Simulation summary

BN (F-43m), interstitial H, charge 0, spin 1/2, about C3v symmetry, nucleus: B with 4 N at 1.56 to 1.58 Å, 2.59 Å from the atom with the most spin, mean of 6 alike / r2SCAN on HSE06 geometries / quadrupole coupling eQVzz/h of ¹¹B: -0.12 MHz / net spin on the atom (in its Voronoi cell): 0.008 electrons
beta-trisilicon tetranitride (P6$_3$/m, hexagonal), B–O complex ($\mathrm{B_{Si}}$–$\mathrm{O_{N}}$), charge -1, spin 1/2, on the N site with 3 Si at a mean 1.74 Å, about C1 symmetry, nucleus: B with 3 N at 1.52 to 1.55 Å and 1 Si at 2.27 Å, part of the defect and with the most spin / DFT-HSE06 (remark: this charge is never the stable one) / quadrupole coupling eQVzz/h of ¹¹B: 0.24 MHz / field-gradient asymmetry η: 0.49 / net spin on the atom (in its Voronoi cell): 0.495 electrons / net s spin on the atom (in its PAW sphere): 0.027 electrons / net p spin on the atom (in its PAW sphere): 0.269 electrons
diamond cubic elemental silicon, B–Mn complex ($\mathrm{B_{Si}}$–$\mathrm{Mn_{i}}$), charge +1, spin 5/2, about C3v symmetry, nucleus: B with 4 Si at 2.09 to 2.18 Å and 1 Mn at 2.21 Å, part of the defect, 2.21 Å from the atom with the most spin / r2SCAN on HSE06 geometries / quadrupole coupling eQVzz/h of ¹¹B: -0.71 MHz / net spin on the atom (in its Voronoi cell): 0.074 electrons
α-quartz silicon(IV) oxide, B–C complex ($\mathrm{B_{Si}}$–$\mathrm{C_{O}}$), charge 0, spin 1/2, about C1 symmetry, nucleus: B with 2 O at 1.35 to 1.36 Å and 1 C at 1.55 Å, part of the defect, 1.55 Å from the atom with the most spin / DFT-HSE06 / quadrupole coupling eQVzz/h of ¹¹B: 4.10 MHz / field-gradient asymmetry η: 0.35 / net spin on the atom (in its Voronoi cell): 0.011 electrons / net s spin on the atom (in its PAW sphere): -0.006 electrons / net p spin on the atom (in its PAW sphere): -0.008 electrons
sinoite (disilicon dinitride oxide), substitutional B impurity at the Si site ($\mathrm{B_{Si}}$), charge +1, spin 1, about C1 symmetry, nucleus: B with 1 O at 1.42 Å and 3 N at 1.53 to 1.65 Å, part of the defect, 1.63 Å from the atom with the most spin / r2SCAN on HSE06 geometries / quadrupole coupling eQVzz/h of ¹¹B: -0.95 MHz / net spin on the atom (in its Voronoi cell): -0.028 electrons
4H-carborundum, B–O complex ($\mathrm{B_{Si}}$–$\mathrm{O_{C}}$), 4H polytype, charge 0, spin 1/2, on the hexagonal site of C and the quasi-cubic site of Si, about Cs symmetry, nucleus: B with 3 C at 1.65 Å, part of the defect and with the most spin / r2SCAN on HSE06 geometries / quadrupole coupling eQVzz/h of ¹¹B: 2.23 MHz / net spin on the atom (in its Voronoi cell): 0.291 electrons